[r²SCAN] CrNi6Zn (P4/mmm, No. 123): mean-field transition temperature T_MF = 480 K, Weiss temperature θ_W = 480 K, bandwidth of spin-wave excitations = 176 meV
[r²SCAN] Sc4In3 (R-3, No. 148): Bader volume averaged over Sc sites = 14.0 Å^3, Bader volume averaged over In sites = 34.3 Å^3